DFT results

Within r2SCAN meta-GGA, tetragonal YMnAl₅ (space group P4/mmm) is found to have an absorption cross section per particle volume (C_abs/V) for a small sphere immersed in water, 400 to 700 nm of 14 μm²/μm³ and an absorption cross section per particle volume (C_abs/V) for a small sphere immersed in water, 700 to 1350 nm of 4.5 μm²/μm³. Within r²SCAN+rVV10, tetragonal AcTl₂O (space group P4/nmm) is found to have an absorption cross section per particle volume (C_abs/V) for a small sphere immersed in water, 400 to 700 nm of 20 μm²/μm³ and an absorption cross section per particle volume (C_abs/V) for a small sphere immersed in water, 700 to 1350 nm of 4.8 μm²/μm³. Within r2SCAN meta-GGA, orthorhombic Mg₃AuZn₂ (space group Cmmm) is found to have an absorption cross section per particle volume (C_abs/V) for a small sphere immersed in water, 400 to 700 nm of 9.0 μm²/μm³ and an absorption cross section per particle volume (C_abs/V) for a small sphere immersed in water, 700 to 1350 nm of 1.3 μm²/μm³. Within r2SCAN meta-GGA, YAg8 (space group I4/mmm) is found to have an absorption cross section per particle volume (C_abs/V) for a small sphere immersed in water, 400 to 700 nm of 38 μm²/μm³ and an absorption cross section per particle volume (C_abs/V) for a small sphere immersed in water, 700 to 1350 nm of 2.8 μm²/μm³. Within r2SCAN meta-GGA, trigonal SrAgAu₂Ga₂ (space group P-3m1) is found to have an absorption cross section per particle volume (C_abs/V) for a small sphere immersed in water, 400 to 700 nm of 21 μm²/μm³ and an absorption cross section per particle volume (C_abs/V) for a small sphere immersed in water, 700 to 1350 nm of 3.0 μm²/μm³. orthorhombic Zr₅Ga₂Bi₂ (space group Cmce) was studied in r2SCAN meta-GGA, where its absorption cross section per particle volume (C_abs/V) for a small sphere immersed in water, 400 to 700 nm equals 14 μm²/μm³ and its absorption cross section per particle volume (C_abs/V) for a small sphere immersed in water, 700 to 1350 nm equals 5.8 μm²/μm³. tetragonal VMnNi₂ (space group P4/mmm) was studied in r2SCAN meta-GGA, where its absorption cross section per particle volume (C_abs/V) for a small sphere immersed in water, 400 to 700 nm equals 8.7 μm²/μm³ and its absorption cross section per particle volume (C_abs/V) for a small sphere immersed in water, 700 to 1350 nm equals 2.4 μm²/μm³. hexagonal CaYPd₄Ge₂ (space group P-6m2) was studied in r2SCAN meta-GGA, where its absorption cross section per particle volume (C_abs/V) for a small sphere immersed in water, 400 to 700 nm equals 28 μm²/μm³ and its absorption cross section per particle volume (C_abs/V) for a small sphere immersed in water, 700 to 1350 nm equals 7.8 μm²/μm³. Within r2SCAN meta-GGA, hexagonal LiV₂B₆ (space group P6/mmm) is found to have an absorption cross section per particle volume (C_abs/V) for a small sphere immersed in water, 400 to 700 nm of 20 μm²/μm³ and an absorption cross section per particle volume (C_abs/V) for a small sphere immersed in water, 700 to 1350 nm of 4.1 μm²/μm³. Sc6SbAs2S3 (space group C2/m) was studied in r2SCAN meta-GGA, where its absorption cross section per particle volume (C_abs/V) for a small sphere immersed in water, 400 to 700 nm equals 15 μm²/μm³ and its absorption cross section per particle volume (C_abs/V) for a small sphere immersed in water, 700 to 1350 nm equals 15 μm²/μm³. Within r2SCAN meta-GGA, orthorhombic Sr₃Pd₄As₄ (space group Immm) is found to have an absorption cross section per particle volume (C_abs/V) for a small sphere immersed in water, 400 to 700 nm of 22 μm²/μm³ and an absorption cross section per particle volume (C_abs/V) for a small sphere immersed in water, 700 to 1350 nm of 11 μm²/μm³. Within r2SCAN meta-GGA, hexagonal YPt₂Sn (space group P6₃/mmc) is found to have an absorption cross section per particle volume (C_abs/V) for a small sphere immersed in water, 400 to 700 nm of 21 μm²/μm³ and an absorption cross section per particle volume (C_abs/V) for a small sphere immersed in water, 700 to 1350 nm of 6.0 μm²/μm³. tetragonal ordered SrPd₂Sn₀.₅Si₁.₅ (space group P-4m2) was studied in r2SCAN meta-GGA, where its absorption cross section per particle volume (C_abs/V) for a small sphere immersed in water, 400 to 700 nm equals 38 μm²/μm³ and its absorption cross section per particle volume (C_abs/V) for a small sphere immersed in water, 700 to 1350 nm equals 4.2 μm²/μm³. tetragonal CoPd₄Pt₄ (space group I4/mmm) was studied in r2SCAN meta-GGA, where its absorption cross section per particle volume (C_abs/V) for a small sphere immersed in water, 400 to 700 nm equals 13 μm²/μm³ and its absorption cross section per particle volume (C_abs/V) for a small sphere immersed in water, 700 to 1350 nm equals 2.9 μm²/μm³. Within r2SCAN meta-GGA, orthorhombic CaSc₃Se₄ (space group Cmmm) is found to have an absorption cross section per particle volume (C_abs/V) for a small sphere immersed in water, 400 to 700 nm of 18 μm²/μm³ and an absorption cross section per particle volume (C_abs/V) for a small sphere immersed in water, 700 to 1350 nm of 27 μm²/μm³. Within r2SCAN meta-GGA, rhombohedral Sr₇Al₁₀ (space group R-3m) is found to have an absorption cross section per particle volume (C_abs/V) for a small sphere immersed in water, 400 to 700 nm of 17 μm²/μm³ and an absorption cross section per particle volume (C_abs/V) for a small sphere immersed in water, 700 to 1350 nm of 5.6 μm²/μm³. cubic BaCu₃P₃ (space group Pm-3n) was studied in r2SCAN meta-GGA, where its absorption cross section per particle volume (C_abs/V) for a small sphere immersed in water, 400 to 700 nm equals 32 μm²/μm³ and its absorption cross section per particle volume (C_abs/V) for a small sphere immersed in water, 700 to 1350 nm equals 4.0 μm²/μm³. Ag2Zn2F7 (space group Fd-3m) was studied in r2SCAN meta-GGA, where its absorption cross section per particle volume (C_abs/V) for a small sphere immersed in water, 400 to 700 nm equals 5.6 μm²/μm³ and its absorption cross section per particle volume (C_abs/V) for a small sphere immersed in water, 700 to 1350 nm equals 1.7 μm²/μm³. Sr3Ca2Mg (space group Cmmm) was studied in r2SCAN meta-GGA, where its absorption cross section per particle volume (C_abs/V) for a small sphere immersed in water, 400 to 700 nm equals 64 μm²/μm³ and its absorption cross section per particle volume (C_abs/V) for a small sphere immersed in water, 700 to 1350 nm equals 6.9 μm²/μm³. tetragonal MgGaBi₂ (space group P4/mmm) was studied in r²SCAN+rVV10, where its absorption cross section per particle volume (C_abs/V) for a small sphere immersed in water, 400 to 700 nm equals 9.9 μm²/μm³ and its absorption cross section per particle volume (C_abs/V) for a small sphere immersed in water, 700 to 1350 nm equals 3.4 μm²/μm³. Within r2SCAN meta-GGA, orthorhombic Y₂Co₂Ga (space group Immm) is found to have an absorption cross section per particle volume (C_abs/V) for a small sphere immersed in water, 400 to 700 nm of 17 μm²/μm³ and an absorption cross section per particle volume (C_abs/V) for a small sphere immersed in water, 700 to 1350 nm of 4.9 μm²/μm³. Zr2MoGe6 (space group C222) was studied in r2SCAN meta-GGA, where its absorption cross section per particle volume (C_abs/V) for a small sphere immersed in water, 400 to 700 nm equals 8.7 μm²/μm³ and its absorption cross section per particle volume (C_abs/V) for a small sphere immersed in water, 700 to 1350 nm equals 3.9 μm²/μm³. Within r²SCAN+U+rVV10, monoclinic VO₂Te (space group C2/m) is found to have an absorption cross section per particle volume (C_abs/V) for a small sphere immersed in water, 400 to 700 nm of 22 μm²/μm³ and an absorption cross section per particle volume (C_abs/V) for a small sphere immersed in water, 700 to 1350 nm of 2.4 μm²/μm³. Within r2SCAN meta-GGA, Y8As4PS3 (space group R-3m) is found to have an absorption cross section per particle volume (C_abs/V) for a small sphere immersed in water, 400 to 700 nm of 9.2 μm²/μm³ and an absorption cross section per particle volume (C_abs/V) for a small sphere immersed in water, 700 to 1350 nm of 22 μm²/μm³. Within r2SCAN meta-GGA, tetragonal Ca₂IrPt₃Si₄ (space group P-4m2) is found to have an absorption cross section per particle volume (C_abs/V) for a small sphere immersed in water, 400 to 700 nm of 24 μm²/μm³ and an absorption cross section per particle volume (C_abs/V) for a small sphere immersed in water, 700 to 1350 nm of 5.3 μm²/μm³. tetragonal LaPd₄Ga₂ (space group P4₂/mnm) was studied in r2SCAN meta-GGA, where its absorption cross section per particle volume (C_abs/V) for a small sphere immersed in water, 400 to 700 nm equals 16 μm²/μm³ and its absorption cross section per particle volume (C_abs/V) for a small sphere immersed in water, 700 to 1350 nm equals 5.4 μm²/μm³. Within r2SCAN meta-GGA, rhombohedral CaPtAu₂Ga₄ (space group R-3m) is found to have an absorption cross section per particle volume (C_abs/V) for a small sphere immersed in water, 400 to 700 nm of 13 μm²/μm³ and an absorption cross section per particle volume (C_abs/V) for a small sphere immersed in water, 700 to 1350 nm of 2.8 μm²/μm³. Within r2SCAN meta-GGA, tetragonal Y₂PtCu₃Al₄ (space group P-4m2) is found to have an absorption cross section per particle volume (C_abs/V) for a small sphere immersed in water, 400 to 700 nm of 27 μm²/μm³ and an absorption cross section per particle volume (C_abs/V) for a small sphere immersed in water, 700 to 1350 nm of 4.4 μm²/μm³. Within r2SCAN meta-GGA, Y2Pd4ZnGe3 (space group P-4m2) is found to have an absorption cross section per particle volume (C_abs/V) for a small sphere immersed in water, 400 to 700 nm of 26 μm²/μm³ and an absorption cross section per particle volume (C_abs/V) for a small sphere immersed in water, 700 to 1350 nm of 6.6 μm²/μm³. YRhGa3 (space group Pm-3m) was studied in r2SCAN meta-GGA, where its absorption cross section per particle volume (C_abs/V) for a small sphere immersed in water, 400 to 700 nm equals 13 μm²/μm³ and its absorption cross section per particle volume (C_abs/V) for a small sphere immersed in water, 700 to 1350 nm equals 5.7 μm²/μm³. monoclinic Zr₂Au₄Zn₃ (space group C2/m) was studied in r2SCAN meta-GGA, where its absorption cross section per particle volume (C_abs/V) for a small sphere immersed in water, 400 to 700 nm equals 15 μm²/μm³ and its absorption cross section per particle volume (C_abs/V) for a small sphere immersed in water, 700 to 1350 nm equals 5.3 μm²/μm³. monoclinic Y₃CuGa₃ (space group C2/m) was studied in r2SCAN meta-GGA, where its absorption cross section per particle volume (C_abs/V) for a small sphere immersed in water, 400 to 700 nm equals 21 μm²/μm³ and its absorption cross section per particle volume (C_abs/V) for a small sphere immersed in water, 700 to 1350 nm equals 6.3 μm²/μm³.